crystal  system  theory  remark  bond dissociation energy at 0 K [eV]
gas-phase dissociation Ir(EtCp)(cod) → Ir(cod) + EtCp  cod: 1,5-cyclooctadiene  ωB97M-V//ωB97X-D3(BJ)  not checked against measurements  5.12
gas-phase dissociation RhCp(CO)(PMe3) → RhCp(CO) + PMe3  -  B2GP-PLYP-D3(BJ)//ωB97X-D3(BJ)  not checked against measurements; a ground state's spin is unsure  2.90
gas-phase dissociation GeCl(NMe2)2 → Ge(NMe2)2 + Cl  -  PBE0-D3(BJ)//ωB97X-D3(BJ)  not checked against measurements  2.34
gas-phase dissociation Ti(iPr)(OMe)3 → Ti(OMe)3 + iPr  -  r2SCAN-D4//ωB97X-D3(BJ)  not checked against measurements  2.09